MS2 predicts that FeScInS4 in Imma has a density of electronic states g(E) within roughly 0.4 eV on either side of the Fermi level of 0.359 states/eV per atom, a spin polarization ratio near the Fermi energy of -98.78 % and a max. atomic spin moment m_s of 3.393 μ_B.
PBE+D3(BJ) gives a 2D slab of TaWS4 in Cm (1L) an average nearest-neighbor distance of 2.433 Å, a thickness between the outermost atoms of 3.181 Å, a cell parameter a of 3.234 Å and a unit-cell parameter b of 11.23 Å.
LDA gives a neutral vacant Zr site (4-fold site) in HfZr2SiO8 in I-4 (24-site supercell, all Δμ = 0 relative to the elemental phases) (remark: doubtful: it includes the strain energy of another functional's geometry) an E_form of 17.26 eV.
PBE predicts that the (010) surface of TaWMo in Fmm2 (11.5 Å film) has a specific surface energy of 2.83 J m⁻².
HSE06@PBE predicts that the (001) surface plane of rutile hafnium(IV) oxide in P42/mnm (film 4.8 angstroms in thickness) has an ionisation energy of 5.89 eV.
rev-vdW-DF2 gives the (001) surface plane of Sr2PdO3 in Immm (film 12.7 angstroms in thickness) an electron affinity χ of 2.83 eV.
PBEsol predicts that Nb6SnPb in Pm-3 has a Γ-point frequency of the computational cell's topmost phonon branch of 202.1 cm^-1 and an excess enthalpy over a mechanical mixture of Pm-3n Nb3Sn and Pm-3n Nb3Pb of -1.803 meV atom⁻¹.
vdW-DF-cx gives TiSnSe4 in P-3m1 a density of electronic states g(E) within roughly 0.4 eV on either side of the Fermi level of 0.265 states/eV per atom.
PBEsol gives the (001) surface of zabuyelite (Li2CO3) in C2/c (8.4 Å film) an ionisation energy of 6.08 eV.
revPBE predicts that Al replacing Sn (next to 6 As) in ordered SnAs0.75P0.25 in Pm-3m (on 1 of 16 sublattice sites) (remark: doubtful: it includes the strain energy of another functional's geometry) has a substitution energy E_sub of -0.25 eV.
LDA predicts that the (101) surface plane of dinickel boride in I4/mcm (film 6.5 angstroms in thickness) (remark: doubtful: it includes the strain energy of another functional's geometry) has a specific surface energy of 3.18 J m⁻².
PBE predicts that a neutral vacant O site (next to 1 Hf and 1 Ti) in Pb2HfTiO6 in Pmm2 (40-atom host supercell) has a calculated maximum bandgap in the neighbourhood of the Fermi energy of 1.322 eV and a calculated occupied-unoccupied gap of 0.750 eV.